First-principles data

- amorphous Ga-Zn-O with Ga:Zn = 1:1, O atom (bonded to 1 Ga and 3 Zn; 2.63 Å from the defect) at an O vacancy holding one H (charge +1; as H on metal; the missing O was bonded to 1 Ga and 3 Zn; nearest metals Zn at 1.9 Å, Zn at 1.9 Å, Ga at 2.0 Å, Zn at 2.4 Å and Zn at 3.7 Å): DFT (r2SCAN) (remark: not checked against measurements; a learned potential made the glass; without the cell's charged background, about 0.2 eV higher per unit of positive charge; with the core hole its sign may differ) initial-state O 1s binding-energy shift (relative to its element's mean in the defect-free film) 0.66 eV, initial-state O 1s binding-energy shift (relative to the same atom without the defect) 0.57 eV
- atomic N adsorbed on Ge(110), with one H on each top Ge atom, coverage 0.74 per nm², reacted: NH2 (with H2 from the surface, on Ge): RPBE-D3//r2SCAN+rVV10 (remark: not checked against measurements; other products may be lower) reactive adsorption energy from the gas (negative if exothermic) -5.00 eV
- glassy GeS2, one CO molecule, at the minimum-energy site of one simulation cell, centre 3.04 Å from the closest atom of the guest-free glass, closest contact O···S = 3.13 Å: r2SCAN on r2SCAN+rVV10 geometries (remark: not checked against measurements; a learned potential made the glass) solution energy (from the free gas, negative if bound) 0.08 eV
- Langmuir–Hinshelwood step cyclo[C(CH2CH)CHCHCHCH](a) + O(a) → cyclo[C(CH2C)CHCHCHCH](a) + OH(a) over Ir(100): rev-vdW-DF2 C-H distance in the transition state (breaking bond) 1.37 Å, H-O distance in the transition state (forming bond) 1.27 Å, magnitude of the transition state's imaginary frequency (rigid slab) 1520 cm-1, net Bader charge on the adsorbate in the transition state -0.94 e, zero-point correction to the forward barrier -0.14 eV
- wurtzite AlN (P63mc), Au on Al's site, charge 0, spin 1, about C1 symmetry, nucleus: Au with 4 N at 2.11 to 2.18 Å, part of the defect and with the most spin: hybrid DFT (HSE06) (remark: transition-metal guests' couplings missed their lab check; the orbital term is left out, and may be large) isotropic ¹⁹⁷Au hyperfine coupling a -104 MHz, axial ¹⁹⁷Au hyperfine coupling b (A∥ = a + 2b) -6.04 MHz
- zincblende CdTe, missing Te atom, spin state with total moment 1 μB for defect charge +1 and 0 μB for defect charge 0: HISS (remark: one charge is never the lowest (negative U); one vibration describes it poorly; from an extrapolated curve; such barriers missed their lab check, and real ones can be far lower) classical capture barrier from the configuration-coordinate curves (hole capture at charge 0) 0.01 eV
- Rh(CH2CHCH2)(CO)2* → Rh(CO)2* + CH2CHCH2* on Rh(211) with 1.9 CH2CHCH2/nm² preadsorbed, surface cell area 1.07 nm²: rev-vdW-DF2 (remark: this method missed its lab check on clean surfaces' barriers; the layer rearranges into a higher form than its reference, and a lower one may exist; the clean surface was searched harder than the layer; the clean surface's value is doubtful) energy of the transition state less that on the clean surface, both relative to the gas 0.78 eV
- otherwise H-covered diamond(001)-2×1, reaction H(g) + CH3* → CH4(g) (abstraction by a radical) at a surface C atom, a neighbouring C bears H, 1.01 nm² cell: r2SCAN+rVV10 (remark: not checked against measurements) adsorption energy before reaction (negative if bound) -0.03 eV, reaction energy (from the separated reactants to the separated products) -0.91 eV, reaction energy (from the separated reactants to the adsorbed products, before desorption) -1.03 eV, desorption energy of the gaseous product 0.12 eV
- monoclinic Ga2O3, Se-on-O substitution, 3-coordinate O site, mean O–Ga bond length 1.91 Å, spin-only moments 0 μB (charge +4) and 1 μB (charge +3), charge +4 in a higher-lying local minimum: DD-r2SCAN (remark: it has rearranged away from the named sites; a lower electronic state was found; one charge is never the lowest (negative U); an unsure charge correction; the carrier changes its orbital on the way; such barriers missed their lab check, and real ones can be far lower) Marcus capture barrier (electron capture at charge +4) 0.10 eV
- rutile-structured GeO2 (110) surface without adsorbates, etch step *GeBr3 + HBr(g) → *GeBr3-Br + H (on 1 O) (HBr splitting its H-Br bond; once the site has reacted with 3 HBr), 1.07 nm² surface cell: rev-vdW-DF2//r2SCAN+rVV10 (remark: not checked against measurements; other bonds change too; sensitive to the slab's thickness) reaction energy (from the separated reactants to the product) -1.67 eV
- H2 adsorbed on the Ru(0001) surface precovered with 11.8 × 10^14 F atoms/cm², surface cell area 1.02 nm²: rev-vdW-DF2 (remark: this method missed its lab check on clean surfaces) adsorption energy (negative if bound) -0.05 eV
- zb-ZnO:Na,Ga with Na on 4.17% and Ga on 4.17% of cation sites, no applied stress, one SQS realization with cell contents Zn44Na2Ga2O48: HSE06 on r2SCAN+rVV10 geometries (remark: this method missed its lab check) calculated band gap (counting any defect levels) 2.04 eV
- aqueous Si-O scission with H3PO4 as the etching species (SiF3-OSiH3 cluster for SiO2), 4 extra explicit H2O, [etchant] = 1 M, associative alternative to the lowest pathway found: ωB97M-V/SMD//B3LYP-D4 (remark: this method missed its lab check) Gibbs energy barrier at 25 °C (largest rise from the reactants or any minimum reached first) 45.2 kJ/mol
- rutile GeO2 (P42/mnm) doped with Sb on 6.25% of the Ge sites (2.2×10²¹ cm⁻³), neutral dopants arranged periodically, fixed undoped r2SCAN cell, without spin-orbit interaction: DFT (r2SCAN) (remark: not checked against measurements) Fermi level above the conduction band edge 1.495 eV
- gas-phase dissociation Mg(NEtMe)2 → Mg(NEtMe) + NEtMe: B2GP-PLYP-D3(BJ)//ωB97X-D3(BJ) (remark: not checked against measurements) bond dissociation energy at 0 K 2.97 eV
- amorphous Si2N2O with surface densities of 1.7 NH2, 3.4 OH and 3.4 NH per nm², surface N atom (bonded to 2 H and Si, and to Hf of the adsorbate; level with the adsorbate-free surface's top heavy atom; one of 2 alike) beside intact adsorbed HfBr4, adsorbate coverage of 0.85 per nm²: r2SCAN on r2SCAN+rVV10 geometries (remark: one small patch, and a learned potential made the glass; the surface is metastable, as it has a lower form) Bader charge of N (ground state) -1.66 e, Bader charge of N (with the core hole, counting its charge) -1.47 e
- monoclinic HfO2, pair made of a Ti-on-Hf substitution and an Y-on-Hf substitution, charge 0, spin 1/2, about C1 symmetry, nucleus: Hf with 7 O at 2.01 to 2.28 Å, 2.16 Å from the atom with the most spin: hybrid DFT (HSE06) (remark: a lower, rearranged state exists; the isotropic part lacks core polarization) isotropic ¹⁷⁷Hf hyperfine coupling a -13.2 MHz, axial ¹⁷⁷Hf hyperfine coupling b (A∥ = a + 2b) 0.58 MHz
- wurtzite GaN with Mg on 12.5% of the cation sites and Ge on 12.5% of the cation sites, stress-free, one quasi-random Ga36Mg6Ge6N48 cell, lowest unconstrained path found for polarization reversal in 48 formula units: DFT (r2SCAN) (remark: not checked against measurements) switching barrier 99.5 meV per formula unit
- Si dangling bond (backed by three C) with the Si replaced by P, near the interface of Al2O3 on 4H-SiC(0001), d = 0.9 Å into 4H-SiC, interface 1: Al2O3/Si-face 4H-SiC(0001): DFT (r2SCAN) (remark: one site in one model; the same calculation in HSE06 missed its lab check) transition level above valence band of 4H-SiC (+1/0) 0.29 eV
- (101) surface of α-cristobalite SiO2 with 4.9 Q³ silanols/nm², band of the torsion of OH bonded to Si (one mode per cell) at the reacting site before the step O-HfCl(OH)2* + H2O → O-Hf(OH)3* + HCl (earlier: HfCl4 binds at O-H and loses Cl as HCl, then H2O replaces the grafted group's Cl with OH, releasing HCl (twice)), cell area 1.6 nm²: DFT (PBEsol) (remark: not checked against measurements) infrared intensity (per cell, field normal to the surface) 12 km/mol
- glassy GeSe, reaction Ge-Se + H2 → Ge-H + H-Se of one molecule with one Ge-Se bond, at one 2.53 Å bond picked for a low transition state, with the attacked Ge bonded to 2 Se and 1 Ge, and the leaving Se to 2 Ge at an angle of 99° to the bond, with the molecule beside it, before it reacts: r2SCAN+rVV10 (remark: a learned potential made the glass) distance from the attacked Ge to the leaving Se 2.54 Å, distance from the attacked Ge to the molecule's attacking H 5.47 Å, distance from the molecule's attacking H to the transferred H 0.75 Å, distance from the leaving Se to the transferred H 3.70 Å
- Y/W co-doped tetragonal ZrO2 (P42/nmc) with 12.5% Y and 6.25% W on the cation sites, no applied stress, one SQS realization with cell contents Zr26Y4W2O64: r2SCAN+rVV10 (remark: this method missed its lab check; the tetragonal cell is distorted, and is tetragonal only on average) energy relative to the polar Pca21 phase -26.1 meV per formula unit
- amorphous Ta2O5 with 4.7 OH per nm², etch step *Ta + *OH + HF(g) + H2O(g) → *Ta-F + H2O(g) + H2O(g) (HF turning OH into H2O, with H2O as the proton's relay), at a site with one Ta that starts bonded to O at 1.88, O at 1.89, O at 1.90, O at 1.91 and O at 2.05 Å, 1.27 nm² cell: RPBE//r2SCAN+rVV10 (remark: not checked against measurements; one patch of a glass that a learned potential made; the surface is metastable, as it has a lower form) co-adsorption energy of both molecules before reaction (negative if bound) -0.85 eV, reaction energy (from the separated reactants to the separated products) -0.50 eV, reaction energy (from the separated reactants to the separated products, at the best site found) -0.61 eV, reaction energy (from the separated reactants to the adsorbed products, before desorption) -1.20 eV
- InGaAs2, recoiling As atom, CuAu-ordered zinc blende structure, bonded to 2 Ga and 2 In, 144-atom cell at 0 K, kicked along [-1 0.89 0.53], 12° from pointing at a bonded neighbour, on a line that passes 0.5 Å from the Ga atom 2.4 Å ahead, one trajectory after a recoil of 10.9 eV: r2SCAN molecular dynamics number of vacant As sites left 0.00, number of vacant Ga sites left 1, number of vacant In sites left 0.00, number of atoms left out of place (interstitial, shifted or on another element's site) 1, number of atoms that took a like atom's site 0.00, final distance of the struck atom from its site 0.2 Å